an unsupported 8-cation-layer ZrO$_2$ ($\bar{1}$01) slab cleaved from the monoclinic P21/c phase (peroxo groups on both surfaces from 1 additional O per 35 Å² on each) was studied in r2SCAN+rVV10 (remark: not checked against measurements), where its longitudinal surface stress along the 5.23 Å edge of the surface cell (negative if compressive) equals -0.63 N/m, its surface stress f$_⊥$ (perpendicular to the 5.23 Å cell edge, positive for tension) equals 3.47 N/m and its absolute shear surface stress along the 5.23 Å lattice vector equals 0.31 N/m.